DFT results

monoclinic CaBi2Se4 (space group Pm) by r²SCAN → V/N 29 Å^3/atom
tetragonal ThScSn (space group I4/mmm) by PBEsol, harmonic → lowest non-acoustic phonon frequency at Γ using the PBEsol functional (negative values denote imaginary modes) 59 cm^-1, highest zone-centre vibrational frequency in PBEsol neglecting LO–TO splitting 235 cm^-1, lowest phonon frequency at cell-doubling q-points (PBEsol, negative if imaginary) -33 cm^-1, largest imaginary phonon frequency from PBEsol (shown as negative, 0 if none) -33 cm^-1, PBEsol highest phonon frequency ω_max 239 cm^-1